| Compound | Space group | Case | Functional | Remark | Result | measured |
|---|---|---|---|---|---|---|
| GeSi<sub>2</sub> | P3m1 | - | PBE | - | unit cell dimension a 3.930 Å; c-axis lattice parameter 9.597 Å | - |
| MgZnSiO4 | Imma | - | PBE+D3(BJ) | doubtful: it includes the strain energy of another functional's geometry | enthalpy of formation -2.43 eV/atom | - |
| TiFe | Pm-3m | neutral Ti vacancy, 32-atom supercell, Ti-rich conditions | PBE | doubtful: it includes the strain energy of another functional's geometry | E<sub>f</sub> 3.62 eV | - |
| Mo<sub>3</sub>NaSe<sub>3</sub>(0001) surface | P6<sub>3</sub>/m | film 11.3 angstroms in thickness | vdW-DF-cx | doubtful: it includes the strain energy of another functional's geometry | surface energy γ 1.20 J m⁻² | - |
| t-HfO<sub>2</sub>(100) surface | - | film 14.2 angstroms in thickness | HSE06@PBE | - | E<sub>vac</sub> − E<sub>VBM</sub> 6.88 eV | - |
| RhCo | P-6m2 | - | PBEsol | without LO-TO splitting | highest optical phonon frequency at Γ 280 cm^-1 | - |
| Fe<sub>2</sub>GeSi(001) surface | P2<sub>1</sub> | film 13.8 angstroms in thickness | PBE | - | density of states N(E) averaged over approximately E<sub>F</sub> ± 0.2 eV 0.828 states/eV per atom; DOS spin polarization near E<sub>F</sub> -50.85 %; max. atomic spin moment m<sub>s</sub> 2.120 Bohr magnetons | - |
| Ga<sub>2</sub>NP | P3m1 | Te substituting for P, substituted fraction x = 1/9 | PBEsol+D3(BJ) | doubtful | density of states N(E) averaged over approximately E<sub>F</sub> ± 0.4 eV 0.080 states/eV per atom | - |
| CoCu | Pmmn | (001) surface, 15.0 Å film | PBEsol | - | work function 4.45 eV | - |
| SnCdLa<sub>2</sub>O<sub>6</sub> | P2<sub>1</sub>/c | - | PBE0@PBE | - | computed direct band gap 3.456 eV | - |
| α-SnO | P4/nmm | sheet, 3 layers | PBE+D3(BJ) | - | E<sub>vac</sub> − E<sub>VBM</sub> 4.29 eV | SnO (P4/nmm): ionisation energy = 4.65 eV (film, p-type, measured in air, photoelectron spectroscopy in air) |
| Sn<sub>6</sub>CuAu<sub>5</sub> | P-3m1 | - | PBEsol | - | c<sub>33</sub> 166.1 GPa; c<sub>44</sub> 33.89 GPa | - |
| fcc Ru(111) surface | - | film 6.5 angstroms in thickness | PBEsol | - | average nearest-neighbor distance ⟨d<sub>NN</sub>⟩ 2.600 Å; extent of the slab's atomic coordinates along the surface normal 4.194 Å; shortest interatomic distance 2.600 Å | - |
| GeSi<sub>9</sub>C<sub>2</sub> | P1 | neutral Si vacancy (site 9 of 9), periodic cell with 24 atoms | optB88-vdW | - | density of states N(E) averaged over approximately E<sub>F</sub> ± 0.4 eV 0.216 states/eV per atom | - |
| Ge2SiN4 | P21/m | (010) surface, 7.6 Å film | PBE | - | E<sub>vac</sub> − E<sub>VBM</sub> 5.86 eV | - |
| Pt2GeSi | P21/c | (001) surface, 7.3 Å film | LDA | - | work function 5.06 eV | - |
| GeBi2Te4 | R-3m | - | SevenNet-l3i5 (machine-learned potential) | doubtful: it includes the strain energy of another functional's geometry | enthalpy of formation -0.20 eV/atom | formation enthalpy = -114 kJ/mol |
| Al<sub>2</sub>GaNAs<sub>2</sub>(100) surface | Imm2 | film 5.7 angstroms in thickness | PBE | - | surface energy γ 0.67 J m⁻² | - |
| ZnTe | F-43m | - | PET-OMat-S (machine-learned potential) | - | polycrystalline longitudinal sound velocity 3.494 km/s; v<sub>t</sub> (polycrystal) 1.867 km/s; elastic-constant Debye temperature T<sub>D</sub> 200.9 K | longitudinal speed of sound = 3.8 km/s (298 K), Debye temperature = 223 K |
| γ-AlLiO<sub>2</sub> | - | neutral Li antisite on the Al site, pure-element reservoirs, 32-atom supercell | PET-OMat-S+D3(BJ) (machine-learned potential) | - | E<sub>f</sub> 7.80 eV | - |
| SnGeSi<sub>14</sub> | Cm | - | PBEsol | - | average distance from Ge to its 4 nearest neighbors 2.403 Å; average distance from Sn to its 4 nearest neighbors 2.521 Å | - |
| CoC2N2S2 | C2/m | neutral Co vacancy, 28-atom cell | LDA+U | - | net magnetic moment of the simulation cell (spin only) 5.019 Bohr magnetons; max. atomic spin moment m<sub>s</sub> 2.224 Bohr magnetons | - |
| ScBaGeSi(010) surface | Amm2 | film 8.5 angstroms in thickness | PBE | - | average nearest-neighbor distance ⟨d<sub>NN</sub>⟩ 2.753 Å; extent of the slab's atomic coordinates along the surface normal 6.928 Å; shortest interatomic distance 2.422 Å | - |
| α-CsPbI3 | Pm-3m | - | SCAN | - | computed electronic band gap 1.59 eV | - |
| TaNbCo4 | F-43m | neutral Co vacancy, 24-atom cell | PBEsol | - | mean radial displacement of the defect's first coordination shell (positive outward) -0.060 Å; largest displacement magnitude among host-lattice atoms 0.065 Å | - |
| VTa<sub>2</sub>CN<sub>2</sub>(010) surface | Amm2 | film 13.6 angstroms in thickness | PBE | - | average nearest-neighbor distance ⟨d<sub>NN</sub>⟩ 1.988 Å; extent of the slab's atomic coordinates along the surface normal 12.32 Å; shortest interatomic distance 1.879 Å | - |
| NiAl7 | P-1 | neutral Al vacancy (next to 11 Al and 1 Ni), 32-atom cell, Ni-rich | MACE-MPA-0 (machine-learned potential) | - | E<sub>f</sub> 0.24 eV | - |
| antifluorite K<sub>2</sub>O | Fm-3m | N substituting for O, substituted fraction x = 1/8 | LDA | - | net magnetic moment of the simulation cell (spin only) 1 Bohr magnetons; max. atomic spin moment m<sub>s</sub> 0.982 Bohr magnetons | - |
| CaPd2As2 | I4/mmm | (100) surface, 4.3 Å film | LDA | doubtful: it includes the strain energy of another functional's geometry | surface energy γ 1.01 J m⁻² | - |
| In3Ga3As5Sb | Pm | - | PET-OMat-S (machine-learned potential) | - | average volume per atom 27.7 Å3/atom | - |
| NbTiCN | P3m1 | vanadium substituting for Ti, substituted fraction x = 1/9 | LDA | - | unit cell dimension a 2.981 Å; c-axis lattice parameter 5.182 Å; mean distance between the dopant and its 6 nearest neighbours 2.105 Å; volume change per atom -0.561 % | - |
| t-ZrO<sub>2</sub> | - | - | WC | - | computed maximum bandgap in the neighbourhood of the Fermi energy 3.998 eV; computed HOMO-LUMO gap 3.998 eV | band gap = 5.8 eV (tetragonal) |